Calculated properties

r²SCAN+rVV10 predicts that the reaction GaMe3 → GaMe2* + Me* (dissociative adsorption) on Ta(110) clean surface (1.23 nm² cell) has a TS bond length of the Ga–C bond that is cleaved of 2.41 Å and a lower-bound estimate of the transition structure's imaginary frequency of 95 cm-1.